Calculated properties

Na$_5$Ba$_4$SrMg$_5$Ga$_5$Se$_{20}$ [P1, #1]; r²SCAN (remark: without LO-TO splitting); maximum zone-center phonon frequency (no LO-TO splitting): 329 cm⁻¹
barium lanthanum titanium oxide BaLa$_4$Ti$_4$O$_{15}$ [P$\bar{3}$, #147]; r²SCAN (remark: without LO-TO splitting); maximum zone-center phonon frequency (no LO-TO splitting): 794 cm⁻¹